rev-vdW-DF2 run on adsorbate-free monoclinic ZrO2(-111), band of the Mo-O stretch of O bonded to Mo and Zr (the higher in wavenumber of 2 such; one mode per cell) at the reacting site after the step MoO2Cl2 → MoO2Cl* + Cl*, 1.3 nm² cell (remark: such values missed their lab check in r2SCAN+rVV10; the product may have lower forms) finished: wave number (harmonic) = 899 1/cm
r²SCAN+rVV10 run on freestanding ZnO thin film with (110) surfaces and 10 cation layers derived from the Fm-3m rocksalt structure, 2×2 cell, with 5 H2O taken up on each face per 51 Å² cell (remark: not checked against measurements) finished: σ_surf along the 6.02 Å cell vector (tension-positive convention) = -2.48 N/m, diagonal component of the surface stress tensor perpendicular to the 6.02 Å lattice vector (tension taken as positive) = -1.57 N/m, absolute value of the shear surface stress τxy with x parallel to the 6.02 Å lattice vector = 0.41 N/m
RPBE//rev-vdW-DF2 run on reaction Ru(EtCp)(dmpd)* → Ru(cyclo[C(CH2CH3)CCHCHCH])(dmpd)* + H* on Ru(10-15) precovered with 5.9 CO per nm², 1.69 nm² cell, dmpd: 2,4-dimethylpentadienyl (remark: the barrier may be too high, as the path starts above the reactants' lowest state; the reactant is unbound in this method, so this means little) finished: activation energy (Ea) relative to the adsorbed reactant state = 1.64 eV
r²SCAN on HSE06 geometries run on rutile GeO2 (P4_2/mnm), Au on the Ge site, charge 0, spin 1/2, about C2h symmetry, nucleus: O with 2 Ge at 1.86 Å and 1 Au at 1.98 Å, 1.98 Å from the atom with the most spin, mean of 2 alike (remark: in a test radical the isotropic part was over 25% off the all-electron value) finished: isotropic ¹⁷O hyperfine constant A_iso = -48.2 MHz, anisotropic ¹⁷O hyperfine coupling constant b (A∥ = a + 2b) = -7.84 MHz
ωB97M-V/SMD//B3LYP-D4 with no outer waters run on [In(C4H4O6)(OH)(H2O)4] in water, octahedral, singlet, ligand bound by 1 carboxyl O, protonated at alcohol O ×2; ligand, in any protonation state: L-tartrate finished: IAO net charge q(In) = 1.61 e, intrinsic atomic orbital charge on the L-tartrate ligand = -1.45 e, IAO fragment charge of the hydroxido ligand = -0.61 e, average net charge per water ligand from IAO population analysis = 0.11 e, net atomic charge of the most positive H from IAO population analysis = 0.438 e
LAK on r²SCAN geometries run on amorphous GaZnO_x (Ga/Zn = 2/1), Ga atom (bonded to 4 O; 3.76 Å from the defect) at an O vacancy holding two H (charge 0; as two H on metals; the missing O was bonded to 2 Ga and 2 Zn; nearest metals Ga at 2.2 Å, Ga at 2.4 Å, Zn at 2.5 Å, Zn at 2.6 Å and Ga at 3.6 Å) (remark: such values missed their lab check; a learned potential made the glass) finished: gallium-71 quadrupolar coupling C_Q = 12.4 MHz
LAK on r²SCAN geometries run on amorphous InZnO_x (In/Zn = 2/1), In atom (bonded to 4 O at 2.07 to 2.14 Å), defect-free, quenched sample 6 (remark: such values missed their lab check, which had only other elements; a learned potential made the glass) finished: C_Q(¹¹⁵In) = 171 MHz
r²SCAN+rVV10 run on clean (111) surface of Cu2O, surface Cu atom (bonded to O, and to Cl of the adsorbate; 0.8 Å below the adsorbate-free surface's top heavy atom; one of 2 alike) beside reacted Si2Cl6 (split into Cl4Si2 (on Cu and O) and 2 × Cl (on Cu)), coverage 0.81 per nm² (remark: another termination may be more stable; the surface is metastable, as it has a lower form; other products may be lower) finished: d(Cu–O) = 1.84 angstrom, d(Cu–Cl_ads) = 2.09 angstrom
HISS run on interstitial O near the interface of amorphous HfO2 on amorphous InGaZnO4, 6.1 Å into the amorphous InGaZnO4 from interface 1, bonded to 1 In + 1 O + 1 Zn at charge 0, bonded to 3 Ga + 1 In at charge -2 (remark: one site in one model; the same calculation in HSE06 missed its lab check) finished: thermodynamic transition level ε(0/-2) relative to the valence band maximum of amorphous InGaZnO4 = 2.48 eV
r²SCAN+rVV10 run on amorphous InGaZnO4 with 6.9 OH per nm², band of the In-O stretch of OH bonded to Al and In (mixed with the bend of OH bonded to Al and In; the higher in wavenumber of 2 such; one mode per cell) at the reacting site before the step O-H* + O-AlMe2* → (O)2AlMe* + CH4 (earlier: AlMe3 monomer binds at O-H and loses Me as CH4), 1.2 nm² cell (remark: one small patch, and a learned potential made the glass; noisy force constants) finished: Cartesian spring constant between the bonded atoms along the internuclear axis = 5.8 eV/Å², participation of the named motion in the band = 30 %
RPBE on rescaled rev-vdW-DF2 geometries run on Nb in place of one Si atom 5.4 Å below the Sc-terminated ScSi(010) surface, axes c < a < b (remark: the same calculation in rev-vdW-DF2 missed its lab check on pure metals) finished: reaction energy ΔE for host + Nb(s) → Nb-substituted host + Si(s) = 3.51 eV
TASK on r²SCAN geometries run on α-Ga2O3 (R-3c) with Ge on 6.25% of the Ga sites (2.6×10²¹ cm⁻³), periodic array of neutral dopants, at the undoped r2SCAN lattice, no spin-orbit coupling (remark: the same calculation in HSE06 missed its lab check) finished: EF − E_VBM = 5.966 eV, electron Drude effective mass = 0.542 m_0, plasma energy Ep without background dielectric screening = 2.57 eV